First-principles data

We ran PET-OMat-S (machine-learned potential) on orthorhombic Bi₈AuPd (C222) (-1.5% [010] uniaxial strain) and found that its volume is 29 Å³ per atom.
When hexagonal Fe₄MnV (P6̄m2) is calculated with r2SCAN (remark: doubtful), the largest spin moment on one atom is 3.499 μB.
When HfSnS2Se2 (P3m1) is calculated with GW (G0W0@LDA), the computed smallest direct gap is 1.859 eV.
When CsBaBr3 (Pnma) is calculated with PBE, the mean electron mass is 0.38 electron masses.